Calculated properties

[LDA on r2SCAN+rVV10 geometries] freestanding ZrO2 membrane with (001) faces and 6 cation layers, derived from the polar oIII polymorph (Pca2_1), polar axis c, 1×2 cell, with 2 × (OH⁻ added on the positive face and H⁺ added on the negative face), doped with 1 Ge for Zr per 53 Å² cell, dopants in the middle layers (remark: not checked against measurements; sensitive to the arrangement of H; its sign can depend on which middle layer the dopants took): doping-induced change in the vacuum level difference (positive polar surface minus negative polar surface) = 0.79 eV
[PBEsol on r2SCAN+rVV10 geometries] freestanding Hf0.5Zr0.5O2 membrane with (001) faces and 6 cation layers, derived from the polar oIII polymorph (Pca2_1), polar axis c, Hf and Zr in alternate planes, 1×2 cell, with 2 × (OH⁻ added on the positive face and H⁺ added on the negative face), doped with 2 Y for Hf and 1 O vacancy per 53 Å² cell, dopants in the outermost cation layer at the polarization's positive face (remark: not checked against measurements; includes a lasting rearrangement of the host; sensitive to the arrangement of H): doping-induced change in the vacuum level difference (positive polar surface minus negative polar surface) = 0.09 eV
[r2SCAN on r2SCAN+rVV10 geometries] freestanding Hf0.5Zr0.5O2 membrane with (001) faces and 6 cation layers, derived from the polar oIII polymorph (Pca2_1), polar axis c, Hf and Zr in alternate planes, 1×2 cell, with 2 × (OH⁻ added on the positive face and H⁺ added on the negative face), doped with 1 Sr for Hf and 1 O vacancy per 53 Å² cell, dopants in the outermost cation layer at the polarization's negative face (remark: not checked against measurements; sensitive to the arrangement of H): doping-induced change in the vacuum level difference (positive polar surface minus negative polar surface) = -0.76 eV
[r2SCAN+rVV10] freestanding HfO2 membrane with (001) faces and 6 cation layers, derived from the polar oIII polymorph (Pca2_1), polar axis ∥ c, per 1×2 cell of 52 Å²: 2 OH⁻ on the positive face, 2 H⁺ on the negative face, 1 Be-for-Hf substitutions, 1 O vacancy, with Be in the surface cation layer at the negative end of the polarization (remark: not checked against measurements; includes a lasting rearrangement of the host; sensitive to the arrangement of H): doping-induced change in the vacuum level difference (positive polar surface minus negative polar surface) = -0.36 eV